Ti3Si4Sb2 [Cmcm, #63] by DFT (PBE) -> bulk modulus B0 117 GPa
ZnSi4P4Br2 [R-3m, #166] by r²SCAN+rVV10 -> bulk modulus B0 38 GPa
AuGa2Te4 [I4/m, #87] by DFT (r2SCAN) -> bulk modulus B0 24 GPa
GaB2AsO6 [C2, #5] by DFT (r2SCAN) -> bulk modulus B0 34 GPa